Calculated properties

At the r2SCAN+rVV10 level, the etch step (*Ge)GeF3 + HF(g) + HF(g) → *GeH + GeF4(g) + HF(g) (HF breaking the last Ge-Ge back bond, with a second HF as the proton's relay; once the site has reacted with 2 HF) on hydrogen-passivated Ge(100)-2×1 surface with one hydrogen atom on each dimer atom (A_cell = 1.28 nm²) (remark: may include the relief of strain in an etched pit; other bonds change too) shows a dipole moment change Δμz per cell (z pointing out of the surface, after minus before the step, any volatile product removed) of 0.44 e Å.
At the ωB97M-V/SMD//B3LYP-D4 level, the transition state in the aqueous cleavage of the Ge-Si bond of GeH(SiH3)2-SiH3 (a cluster model of SiGe) by HF (3 further explicit waters, etchant at 1 mol/L, direct path with no adduct; at this point: Ge-F forms, Ge-Si breaks and 4 H transfers) shows a Wiberg bond index of the Ge–Si bond to the leaving group of 0.18, an IAO net charge q(Ge) of the central atom of 0.43 e, a net atomic charge of the leaving Si from IAO population analysis of -0.06 e and a WBI(Ge–F, forming) of 0.47.